First-principles data

Task: estimate the r²SCAN result for Mn-site Zn (Zn_Mn) in YMn3Al4O12 in Im-3 (1 in 6) (remark: not the ground state).
Answer: a 7.169 Å, mean dopant–neighbour distance over the 4 closest atoms 1.955 Å and lattice volume change on a per-atom basis 0.099 %

Task: estimate the r²SCAN result for Fe substituting for Ni (next to 3 Al, 1 Cu, 4 Hf and 3 Ni) in Hf2Ni3CuAl2 in P3m1 (16.7% Fe).
Answer: a 4.078 Å, c-axis lattice parameter 8.001 Å, mean dopant–neighbour distance over the 11 closest atoms 2.626 Å and lattice volume change on a per-atom basis 0.033 %

Q: What does r²SCAN give for Sr-site La (La_Sr) in SrCuIn3 in I4mm (1 in 5) (remark: doubtful: the k-mesh, or the interpolation on it, may be too coarse)?
A: The a is 4.549 Å and the c-axis lattice parameter is 11.90 Å.

Task: estimate the r²SCAN result for Ga-site Ge (Ge_Ga) (site 2 of 3) in ordered Ga0.75Al0.25As0.5Sb0.5 in P1 (1 in 12).
Answer: a 4.197 Å, lattice constant b 7.270 Å, c-axis lattice parameter 7.280 Å, mean dopant–neighbour distance over the 4 closest atoms 2.591 Å and lattice volume change on a per-atom basis 0.779 %

Q: What does r²SCAN give for W-site Zr (Zr_W) (site 1 of 3) in ordered Ta0.5Nb0.5W2Mo in P-4m2 (12.5% Zr)?
A: The a is 4.544 Å, the c-axis lattice parameter is 6.417 Å, the mean dopant–neighbour distance over the 8 closest atoms is 2.823 Å and the lattice volume change on a per-atom basis is 1.981 %.

Task: estimate the GGA-PBEsol result for Ni-site Co (Co_Ni) in MgNiAu6 in P4/mmm (1 in 4).
Answer: a 5.669 Å, c-axis lattice parameter 4.021 Å, mean dopant–neighbour distance over the 12 closest atoms 2.825 Å and lattice volume change on a per-atom basis 0.176 %

Task: estimate the r²SCAN result for LaCu3Ga4 in P4/mmm.
Answer: a 4.149 Å and c-axis lattice parameter 8.026 Å

Task: estimate the r²SCAN result for Mg2RhAl3 in R-3m.
Answer: a 5.275 Å and c-axis lattice parameter 12.44 Å